With AM05, we obtain for ordered Sn0.1Si0.4Ge0.5 (space group I-4, tetragonal) (-1% axial strain in the [001] direction) an effective mass of electrons of 0.27 m_0.